DFT results

## CuSn2Sb3 (Cc)
r2SCAN+rVV10 results
Cu 3d orbital occupancy per atom: 9.8
mean energy of the filled copper 3d states measured from the Fermi level: -3.19 eV
Sn 5s orbital occupancy per atom: 1.4
mean energy of the filled tin 5s states measured from the Fermi level: -8.25 eV
Sn 5p orbital occupancy per atom: 2.4
Sb 5s orbital occupancy per atom: 1.7

## orthorhombic Sc₂GeS₄ (Pnma)
DFT (r2SCAN) results
Sc 3d orbital occupancy per atom: 1.6
Ge 4s orbital occupancy per atom: 1.9
mean energy of the filled germanium 4s states measured from the valence band edge: -6.33 eV
Ge 4p orbital occupancy per atom: 1.7
S 3p orbital occupancy per atom: 4.7
mean energy of the filled sulfur 3p states measured from the valence band edge: -2.53 eV

## rhombohedral CuAgGa₂ (R3m)
DFT (r2SCAN) results
Ga 4p orbital occupancy per atom: 2.3
mean energy of the filled gallium 4p states measured from the Fermi level: -4.23 eV

## tetragonal LaRhPtGa₂ (P4/nmm)
DFT (r2SCAN) results
Pt 5d orbital occupancy per atom: 8.9
mean energy of the filled platinum 5d states measured from the Fermi level: -3.65 eV
Ga 4s orbital occupancy per atom: 1.2
mean energy of the filled gallium 4s states measured from the Fermi level: -6.90 eV
Ga 4p orbital occupancy per atom: 2.0
mean energy of the filled gallium 4p states measured from the Fermi level: -3.17 eV

## rhombohedral Fe₃Sb(PO₄)₆ (R3)
r2SCAN+U results
Fe 3d orbital occupancy per atom: 5.6
mean energy of the filled iron 3d states measured from the Fermi level: -5.65 eV
Sb 5s orbital occupancy per atom: 0.6
mean energy of the filled antimony 5s states measured from the Fermi level: -10.58 eV
Sb 5p orbital occupancy per atom: 1.1
mean energy of the filled antimony 5p states measured from the Fermi level: -7.17 eV

## tetragonal EuPd₂Bi₂ (P4/nmm)
r2SCAN+rVV10 results
Eu 5d orbital occupancy per atom: 1.5
Eu 4f orbital occupancy per atom: 6.9
mean energy of the filled europium 4f states measured from the Fermi level: -0.34 eV
Pd 4d orbital occupancy per atom: 9.4
mean energy of the filled palladium 4d states measured from the Fermi level: -3.10 eV
Bi 6s orbital occupancy per atom: 1.7

## TlUOBr4 (C2/m)
r2SCAN+rVV10 results
Tl 6s orbital occupancy per atom: 2.0
mean energy of the filled thallium 6s states measured from the valence band edge: -3.48 eV
Tl 6p orbital occupancy per atom: 0.6
mean energy of the filled thallium 6p states measured from the valence band edge: -2.29 eV
U 6d orbital occupancy per atom: 1.8
mean energy of the filled uranium 6d states measured from the valence band edge: -3.34 eV

## monoclinic Zr₂PtGa (P2₁/m)
DFT (r2SCAN) results
Zr 4d orbital occupancy per atom: 2.9
mean energy of the filled zirconium 4d states measured from the Fermi level: -2.20 eV
Pt 5d orbital occupancy per atom: 8.7
mean energy of the filled platinum 5d states measured from the Fermi level: -4.24 eV
Ga 4s orbital occupancy per atom: 1.2
mean energy of the filled gallium 4s states measured from the Fermi level: -6.67 eV